DFT results

| Compound | Case | Theory | Remark | Result |
|---|---|---|---|---|
| fluorinated monoclinic HfO2(-111), with 18.3 F per nm² | recoil ejection of HfF from the surface, kick along the outward normal to the group HfF as a whole with ligands that it shared with its neighbours, which has 3 Hf-O, 3 Hf-F and 1 F-Hf bonds to the surface and whose Hf lies 2.23 Å below the highest atom, 1.31 nm² cell at 0 K | r²SCAN molecular dynamics | not checked against measurements; may be off, as the trajectory didn't conserve energy well; the threshold for a recoil of one of its atoms alone could be quite different | recoil threshold E$_{th}$, Hf removed as HfF$_2$O 21.7 eV |
| Si0.5Ge0.5(100)-(2×1), with one H on each dimer atom, then modified (added HF: 4.9 per nm²) | recoil ejection of SiF3 from the surface, kick along the outward normal to the group SiF3 as a whole, which has 1 Si-Ge bond to the surface and whose Si lies 1.44 Å below the highest atom, 1.22 nm² cell at 0 K | r²SCAN molecular dynamics | not checked against measurements; may be off, as the trajectory didn't conserve energy well; a weaker kick sends it skimming sideways, and might free it in the end; the threshold for a recoil of one of its atoms alone could be quite different | recoil threshold E$_{th}$, Si removed as SiF$_3$(GeH$_2$) 4.67 eV |
| HF-modified (5.2 nm⁻²) reconstructed a-InGaZnO$_4$ surface with OH | recoil ejection of F from the surface, PKA: F with 1 F–Zn bond to the surface, depth from topmost atom: 0.69 Å, direction: outward normal, cell: 1.16 nm², temperature: 0 K | r²SCAN molecular dynamics | not checked against measurements; the fragment may still share charge with the slab where its flight was stopped; a learned potential made the glass | energy threshold for recoil-induced ejection (E$_{thr}$) 6.25 eV; ratio of threshold recoil energy to frozen-atom removal energy 1.03 |
| F-covered AlN(0001), θ = 0.75 per top Al atom | recoil ejection of N from the surface, N atom 2.23 Å below the topmost atom, with 4 N-Al bonds to the surface, recoil along the outward surface normal, 1.00 nm² cell, 0 K | r²SCAN molecular dynamics | not checked against measurements | energy threshold for recoil-induced ejection (E$_{thr}$) 14.3 eV; ratio of threshold recoil energy to frozen-atom removal energy 1.29 |